1. Cs2TlCuMn2Te4 (space group P42/nnm): r2SCAN+rVV10 net magnetic moment 0.00 μB/atom
2. Bi4O5S (space group Pca21, No. 29): r2SCAN+rVV10 net magnetic moment 0.00 μB/atom
3. Cu3PdSbSe5 (space group P-1): r2SCAN+rVV10 net magnetic moment 0.00 μB/atom
4. InBa2F7 (space group P21/c, No. 14): r²SCAN net magnetic moment 0.00 μB/atom
5. ZnCo (space group P-6m2, No. 187): r²SCAN net magnetic moment 0.89 μB/atom
6. FeCuAsI (space group Cm): r2SCAN+rVV10 net magnetic moment 0.00 μB/atom
7. calcium tetraboride (space group P4/mbm, No. 127): r²SCAN net magnetic moment 0.00 μB/atom
8. V3Nb2Ge (space group R-3m, No. 166): GGA-PBEsol net magnetic moment 0.00 μB/atom
9. PdIn2SiSe6 (space group P1): r2SCAN+rVV10 net magnetic moment 0.00 μB/atom
10. VCrCoCaSe6 (space group C2/m, No. 12): r²SCAN (remark: the magnetic order is undecided) net magnetic moment 0.42 μB/atom
11. TiZr2NaSe6 (space group P-31m, No. 162): r²SCAN net magnetic moment 0.00 μB/atom
12. NaSn2As2 (space group R-3m): rev-vdW-DF2 net magnetic moment 0.00 μB/atom
13. CrVGe2 (space group P21, No. 4): r²SCAN net magnetic moment 0.00 μB/atom
14. Ni16O17H2 (space group P-3m1, No. 164): r2SCAN+U+rVV10 net magnetic moment 0.06 μB/atom
15. Pd8Si (space group I4/mmm, No. 139): r²SCAN net magnetic moment 0.00 μB/atom
16. VFeS2Cl2 (space group Cc, No. 9): r2SCAN+D4 net magnetic moment 0.00 μB/atom
17. Nb2Sn2O5 (space group P21, No. 4): r2SCAN+rVV10 net magnetic moment 0.00 μB/atom
18. iron orthosilicate (space group Fddd, No. 70): r²SCAN net magnetic moment 0.00 μB/atom
19. FeY4As4O (space group Pc, No. 7): r2SCAN+rVV10 net magnetic moment 0.00 μB/atom
20. Hf2Te5 (space group P-3m1, No. 164): r2SCAN+rVV10 net magnetic moment 0.00 μB/atom
21. RhAs4 (space group P21/c, No. 14): r2SCAN+rVV10 net magnetic moment 0.00 μB/atom
22. Hf3P2S3 (space group P2/m, No. 10): r2SCAN+rVV10 net magnetic moment 0.00 μB/atom
23. AuRuTa2 (space group P4/mmm, No. 123): r²SCAN (remark: the magnetic order is undecided) net magnetic moment 0.09 μB/atom
24. CoW2MgP4 (space group P21/m, No. 11): r2SCAN+rVV10 net magnetic moment 0.00 μB/atom
25. In4AlN5 (space group I-4): r²SCAN net magnetic moment 0.00 μB/atom
26. Ta3Sc (space group P4/mmm, No. 123): r²SCAN (remark: the magnetic order is undecided) net magnetic moment 0.03 μB/atom
27. HfGaN2 (space group P63mc, No. 186): r²SCAN net magnetic moment 0.00 μB/atom
28. Cu4ZrMg (space group F-43m, No. 216): r²SCAN net magnetic moment 0.00 μB/atom
29. HfCuO3 (space group P21, No. 4): r²SCAN net magnetic moment 0.00 μB/atom
30. TiAlSe3 (space group P21/m, No. 11): HSE06+D3 (remark: the magnetic order is undecided) net magnetic moment 0.20 μB/atom
31. Bi4Ag2Sr (space group P-3m1, No. 164): r²SCAN net magnetic moment 0.00 μB/atom
32. MnThSiH (space group P4/nmm, No. 129): r²SCAN net magnetic moment 0.00 μB/atom